Calculated properties

Crystal  Symmetry  Theory  max. long-lived d moment (PM state) [μB]  Largest instantaneous d-shell magnetic moment [μB]
trigonal Cl6FeKY  P312  PBEsol+DMFT  3.878  3.894